Calculated properties

La₂AgCu₃As₄ in P4̄m2, tetragonal by HISS → density of states within about 0.4 eV of the Fermi level 0.117 states/eV per atom
SrPtAl2 in R-3m, neutral B interstitial, 32-atom cell, from the pure elements by r2SCAN+rVV10 → defect formation energy 0.57 eV
Cs₂NiCl₅ in I4mm, tetragonal, (100) face, 7.2 Å film by HSE06 → largest spin moment on one atom 0.983 μB
TiCo in Pnma, orthorhombic by PBEsol → density of states within about 0.2 eV of the Fermi level 0.850 states/eV per atom
PtAu₅ in Cmmm, orthorhombic, (010) face, 17.9 Å film by r2SCAN+SOC (remark: doubtful: the k-mesh, or the interpolation on it, may be too coarse) → work function 5.16 eV
BaCa₃Ru₄O₁₂ in Pm, monoclinic by PBEsol → density 6.111 g/cm³, mean distance to the nearest neighbour 2.059 Å, lattice constant a 5.430 Å, lattice constant b 7.734 Å, lattice constant c 5.524 Å, β of the conventional cell 90.24 °
Mg2PN3 in Cmc21, Ir substituting for Mg, 1 in 12 by HSE06 → lattice constant a 9.778 Å, lattice constant b 5.654 Å, lattice constant c 4.671 Å, mean distance from the doped site to its 4 nearest neighbours 2.173 Å, change in volume per atom 0.139 %
SrAg₂Bi₂ in P4/nmm, tetragonal, (100) face, 4.7 Å film by MACE-MPA-0 (machine-learned potential) → surface energy 0.41 J/m2